Ni2CoS3 (P3m1) was studied in r²SCAN, where its states at the Fermi level equals 0.47 per eV per atom. InPt2SrSi (P4/nmm) was studied in r²SCAN, where its states at the Fermi level equals 0.50 per eV per atom.